First-principles data

GGA-PBEsol gives NbFeF6 [Fm-3m, cubic] (spins alternating (311) planes) a magnetization M of 0.0 μ_B/atom.